Simulation summary

crystal	symmetry	expt.	functional	net magnetic moment [μB/atom]
F3 Fe1 Rb1	P-1, #2	F3 Fe1 Rb1 (phase not stated): saturation moment per atom 0.103 μB (1.46 K, weak spontaneous moment)	r2SCAN+U	0.40
PdF2-type NiF2	Pa-3, #205	-	r2SCAN+U	0.00
RuP3	P-1	-	r2SCAN+rVV10	0.00
Cr1 O6 Sr2 Ta1	I4/m, #87	-	DFT (r2SCAN)	0.00
Cl2 Ni3 O10 Se4	C2/m, #12	-	r2SCAN+U	0.11
Al1 Li1 N4 W2	P-3m1, #164	-	DFT-PBE	0.00
Ag1 F6 Ir1 Rb2	Fm-3m, #225	-	DFT-PBEsol	0.00
Br1 Gd1 O4 Sb2	P2_1/c, #14	-	r2SCAN+rVV10	0.00